Simulation summary

DFT (r2SCAN) gives MgSiO3 (space group Pbcn, No. 60) a mass per unit volume of 3.10 g/cm³, an E_hull (compound itself excluded from the hull) of 6 meV/atom and an E_coh of 6.04 eV atom⁻¹. Experiment gives it a density of 3.101 g/cm³ (protoenstatite, X-ray density).

DFT (r2SCAN) gives MnPt5 (space group Cmmm, No. 65) a mass per unit volume of 18.90 g/cm³, an E_hull (compound itself excluded from the hull) of -5 meV/atom, an E_coh of 5.61 eV atom⁻¹ and an electronic DOS g(E_F) of 0.79 per eV per atom.

DFT (r2SCAN) gives CrZr15O32 (space group P1, No. 1) a mass per unit volume of 6.00 g/cm³, an E_hull (compound itself excluded from the hull) of 43 meV/atom and an E_coh of 7.35 eV atom⁻¹.

hybrid DFT (HSE06) predicts that LiTmSiO4 (space group Pnma, No. 62) has a mass per unit volume of 5.46 g/cm³ and an E_hull (compound itself excluded from the hull) of 8 meV/atom.

r2SCAN+rVV10 predicts that AgZn2InTe4 (space group I-42m, No. 121) has a mass per unit volume of 5.83 g/cm³, an E_hull (compound itself excluded from the hull) of 10 meV/atom and an E_coh of 2.80 eV atom⁻¹.

DFT (r2SCAN) gives TiV3 (space group Immm, No. 71) (no spin) a mass per unit volume of 5.88 g/cm³, an E_coh of 4.61 eV atom⁻¹ and an electronic DOS g(E_F) of 1.617 per eV per atom.

r2SCAN+rVV10 predicts that rhombohedral LaOF has a mass per unit volume of 6.10 g/cm³, an E_hull (compound itself excluded from the hull) of -54 meV/atom and an E_coh of 6.86 eV atom⁻¹. As measured, LaOF (CaF2 type, Fm-3m) has a density of 6 g/cm³ (X-ray density from lattice constants, X-ray diffraction).

DFT (r2SCAN) gives tetragonal NbO(PO4) a mass per unit volume of 4.00 g/cm³ and an E_coh of 6.12 eV atom⁻¹.